{"compound": "intermetallic Sc₅Pd₄Al(110) surface", "space_group": "P4/mmm", "system": "7.0 Å slab", "method": "DFT (PBEsol)", "work function Φ [eV]": 3.76}
{"compound": "Zr₄N₅ (zirconium nitride)", "space_group": "I4/m", "system": "(100) face, 14.4 Å slab", "method": "DFT-LDA", "work function Φ [eV]": 2.81}
{"compound": "intermetallic CrIrNi", "system": "film with its surfaces parallel to the (010) planes, film thickness ~8 Å, plane indexed on the ordered lattice, Mn replacing the outermost Cr atoms", "method": "DFT-LDA", "remark": "doubtful", "work function Φ [eV]": 5.24}
{"compound": "Ti₂NSb(112̄0) surface", "space_group": "P6₃/mmc", "system": "8.0 Å slab", "method": "DFT (r2SCAN)", "work function Φ [eV]": 3.92}
{"compound": "Mn₂Ge (manganese germanide)", "space_group": "I4/mmm", "system": "(001) face, 12.3 Å slab", "method": "hybrid DFT (HSE06)", "work function Φ [eV]": 3.55}
{"compound": "Zr₂Ta₃Ge₄ (zirconium tantalum germanide)", "space_group": "P2₁/c", "system": "(010) face, 10.4 Å slab", "method": "DFT (PBEsol)", "work function Φ [eV]": 3.71}
{"compound": "HfCu2In", "system": "(110) film, about 9 Å thick, with Co for the outermost Cu", "method": "DFT (r2SCAN)", "remark": "doubtful", "work function Φ [eV]": 4.17}
{"compound": "intermetallic Fe₂CuAl₃", "system": "film with its surfaces parallel to the (110) planes, thickness of about 8 Å, with substitution of the outermost Cu by Au", "method": "HSE12s", "remark": "doubtful: the run may have ended in a false, metastable or unconverged electronic or spin state", "work function Φ [eV]": 4.57}
{"compound": "intermetallic La₂Pd₂Sn(100) surface", "space_group": "P4/mbm", "system": "11.7 Å slab", "method": "DFT (r2SCAN)", "work function Φ [eV]": 2.55}
{"compound": "Y₂Ni₃B₆ (yttrium nickel boride)", "space_group": "Cmmm", "system": "(010) face, 8.6 Å slab", "method": "DFT (PBEsol)", "work function Φ [eV]": 3.23}
{"compound": "intermetallic Sc₄Rh₂CuZn(101̄0) surface", "space_group": "R3̄m", "system": "3.9 Å slab", "method": "DFT (PBEsol)", "work function Φ [eV]": 3.21}
{"compound": "BaB₆ (barium boride)", "space_group": "Pm3̄m", "system": "(311) face, 6.4 Å slab", "method": "hybrid DFT (HSE06)", "work function Φ [eV]": 3.40, "lab value": "BaB6 (Pm-3m): work function 3.5 eV (thermionic emission)"}
{"compound": "intermetallic Ta₆Al₇", "system": "film with its surfaces parallel to the (101̄1) planes, thickness of about 13 Å, with substitution of the outermost Al by Ge", "method": "HISS", "work function Φ [eV]": 3.93}
{"compound": "intermetallic W₅Mo(110) surface", "space_group": "P4/mmm", "system": "8.9 Å slab", "method": "r2SCAN+SOC", "work function Φ [eV]": 4.91}
{"compound": "Fe2Ge", "system": "(110) film, about 11 Å thick, with Ru for the outermost Fe", "method": "hybrid DFT (HSE06)", "remark": "doubtful", "work function Φ [eV]": 4.52}
{"compound": "intermetallic TiAl₆(100) surface", "space_group": "C2/m", "system": "9.5 Å slab", "method": "HSEsol", "work function Φ [eV]": 3.97}
{"compound": "NiBiSe (nickel bismuth selenide)", "system": "film with its surfaces parallel to the (001) planes, thickness of about 9 Å, with substitution of the outermost Bi by Sb", "method": "DFT-LDA", "work function Φ [eV]": 4.78}
{"compound": "Nb2Cu", "system": "(001) film, about 9 Å thick, with V for the outermost Nb", "method": "v2-sregTM", "work function Φ [eV]": 3.58}
{"compound": "Ag₄CuS₂ (silver copper sulfide)", "space_group": "R3̄m", "system": "(0001) face, 21.3 Å slab", "method": "DFT-LDA", "work function Φ [eV]": 4.97}
{"compound": "intermetallic Zr₂Co₂Sn", "system": "film with its surfaces parallel to the (100) planes, film thickness ~11 Å, plane indexed on the ordered lattice, Ir replacing the outermost Co atoms", "method": "HISS", "work function Φ [eV]": 3.40}
{"compound": "intermetallic MgRu₂Al₃", "system": "film with its surfaces parallel to the (110) planes, ~9 Å thick, indexed on the ordered crystal's axes", "method": "DFT (PBEsol)", "work function Φ [eV]": 4.46}
{"compound": "Ba₄InO (barium indium oxide)", "system": "film with its surfaces parallel to the (001) planes, film thickness ~9 Å, plane indexed on the ordered lattice, Ca replacing the outermost Ba atoms", "method": "rev-vdW-DF2", "work function Φ [eV]": 2.54}
{"compound": "LaIrRhAs₂ (lanthanum iridium rhodium arsenide)", "space_group": "P4/nmm", "system": "(100) face, 8.6 Å slab", "method": "r2SCAN+D3(BJ)-ATM+SOC", "work function Φ [eV]": 4.00}
{"compound": "CrPt", "space_group": "P4/mmm", "system": "(101) surface, 6.5 Å film", "method": "DFT (PBEsol)", "remark": "not the ground state; doubtful", "work function Φ [eV]": 5.10}
{"compound": "intermetallic FeCo₃Ni₄(112̄0) surface", "space_group": "R3m", "system": "4.9 Å slab", "method": "DFT (r2SCAN)", "work function Φ [eV]": 4.38}
{"compound": "intermetallic PtAg₅(110) surface", "space_group": "P4/mmm", "system": "8.0 Å slab", "method": "r2SCAN+SOC", "work function Φ [eV]": 4.40}
{"compound": "LuPd₂Si (lutetium palladium silicide)", "space_group": "Pnma", "system": "(100) face, 7.1 Å slab", "method": "EV93", "work function Φ [eV]": 4.02}
{"compound": "BaPd₂SnSb (barium palladium tin antimonide)", "space_group": "P2₁/m", "system": "(010) face, 7.0 Å slab", "method": "DFT (PBEsol)", "work function Φ [eV]": 3.64}
{"compound": "YSc₂Sb₃ (yttrium scandium antimonide)", "system": "film with its surfaces parallel to the (100) planes, thickness ≈ 8 Å, indexed as {110} in the underlying cubic cell, Lu substituted for the outermost Y", "method": "HISS", "work function Φ [eV]": 4.18}
{"compound": "Sn₃CuO₄ (tin copper oxide)", "system": "two-dimensional structure", "method": "r2SCAN+D3(BJ)", "remark": "doubtful", "work function Φ [eV]": 4.71}
{"compound": "MoCrCN(112̄0) surface", "space_group": "P3m1", "system": "7.0 Å slab", "method": "DFT-LDA", "work function Φ [eV]": 4.46}
{"compound": "CuSbTe(001) surface", "space_group": "Pnma", "system": "9.0 Å slab", "method": "DFT (PBEsol)", "work function Φ [eV]": 4.69}